Simulation summary

## diamond (C), substitutional Te, 1E20 defects/cm3, defect charge -1 e, 1 unpaired e⁻, Te relaxed away from the ideal site, free-carrier scattering not included
HSE06 (partly with r²SCAN force constants) + T-matrix and Boltzmann transport results
remark: the same calculation in r2SCAN missed its lab check on dopants that give free carriers; leaves out scattering by the defect's spin or reorientation; from a small supercell, whose images affect the defect strongly
mean phonon-defect scattering rate at 4 THz (force-constant perturbation only): 0.44 ns⁻¹
mean phonon-defect scattering rate at 6 THz (force-constant perturbation only): 2.6 ns⁻¹
mean phonon-defect scattering rate at 8 THz (force-constant perturbation only): 11 ns⁻¹
mean phonon-defect scattering rate at 12 THz (force-constant perturbation only): 190 ns⁻¹
mean phonon-defect scattering rate at 16 THz (force-constant perturbation only): 170 ns⁻¹
mean phonon-defect scattering rate at 24 THz (force-constant perturbation only): 180 ns⁻¹

## monoclinic Ga2O3, H in an interstitial position, N_defect = 1e20 cm^-3, charge state +1, free-carrier scattering omitted
PBEsol (partly with r²SCAN force constants) + T-matrix and Boltzmann transport results
remark: the same calculation in r2SCAN missed its lab check on dopants that give free carriers; the defect's scattering is probably a little low; the longest shear waves are probably too slow; rough, as an atom is too loosely held to be harmonic
mean phonon-defect scattering rate at 1 THz (force-constant perturbation only): 0.15 ns⁻¹